At the PBEsol level, Al1 Ga1 In2 O6 (space group R3, No. 146) shows a m_h* (harmonic average over directions) of 1.657 mₑ, a polycrystalline shear modulus in the Voigt-Reuss-Hill approximation of 86.79 GPa, a VRH-averaged elastic modulus E of 224.1 GPa, a C11 of 348.3 GPa, a C12 of 157.6 GPa and a C13 of 99.16 GPa.